Computed values

DFT-HSE06 predicts that Zn incorporated on the Pt sublattice (next to 4 Cu and 8 Pt) in CuPt6Sb [P4/mmm] (1 in 24) has a near-Fermi-level density of states (DOS, window half-width ≈ 0.4 eV) of 0.442 states/eV per atom.
DFT-HSE06 predicts that Co3Mn2Ge [P-3m1] has a near-Fermi-level density of states (DOS, window half-width ≈ 0.4 eV) of 0.324 states/eV per atom, a spin polarization near E_F of -13.96 % and a maximum local spin moment of 3.586 μB.
DFT-r2SCAN predicts that Ti substituting for Cr (site 2 of 2) in WMo2CrN4 [P3m1] (25% Ti) has a near-Fermi-level density of states (DOS, window half-width ≈ 0.4 eV) of 0.456 states/eV per atom.
DFT-PBEsol gives Cd incorporated on the Cu sublattice in AlCuPt2 [P4/mmm] (1 in 8) a near-Fermi-level density of states (DOS, window half-width ≈ 0.4 eV) of 0.202 states/eV per atom.
DFT (LDA) gives RhIrMoW [Pmmm] a near-Fermi-level density of states (DOS, window half-width ≈ 0.4 eV) of 0.585 states/eV per atom.
GAM gives Nb incorporated on the Ta sublattice (site 1 of 2) in PbTa3S6 [P6_3/mcm] (1 in 12) a near-Fermi-level density of states (DOS, window half-width ≈ 0.4 eV) of 0.319 states/eV per atom.
DFT-r2SCAN predicts that Zn2NiCuSi [P2/m] (remark: doubtful) has a near-Fermi-level density of states (DOS, window half-width ≈ 0.4 eV) of 0.244 states/eV per atom.
DFT-r2SCAN predicts that B incorporated on the C sublattice (next to 3 Ni and 6 Ti) in NiTiC [P-62m] (1 in 9) has a near-Fermi-level density of states (DOS, window half-width ≈ 0.4 eV) of 0.577 states/eV per atom.
r2SCAN+D3(BJ) predicts that W2NbSSe5 [Cm] has a near-Fermi-level density of states (DOS, window half-width ≈ 0.4 eV) of 0.324 states/eV per atom.
DFT-PBEsol gives CrFe2Al [F-43m] (remark: doubtful) a near-Fermi-level density of states (DOS, window half-width ≈ 0.4 eV) of 0.893 states/eV per atom, a spin polarization near E_F of -19.51 % and a maximum local spin moment of 2.133 μB.
DFT-PBEsol gives Pb2Co25 [I4/mmm] (middle pair) a near-Fermi-level density of states (DOS, window half-width ≈ 0.4 eV) of 1.050 states/eV per atom, a spin polarization near E_F of -55.08 % and a maximum local spin moment of 1.710 μB.
DFT-HSE06 gives In3PdZr12 [P4/mmm] a near-Fermi-level density of states (DOS, window half-width ≈ 0.4 eV) of 0.809 states/eV per atom.